{"compound": "interstitial Hf near the monoclinic HfO2(001)/amorphous SiO2 interface", "system": "d = 1.1 Å from interface 2 into a-SiO2, bonding: 5 O (q = +4), 6 O (q = -2)", "method": "DFT (r2SCAN)", "remark": "one site in one model; includes a wider rearrangement of the stack; the defect moves or rebonds away from this site; the same calculation in HSE06 missed its lab check", "CTL (+2/0) relative to the m-HfO2 VBM [eV]": 3.33}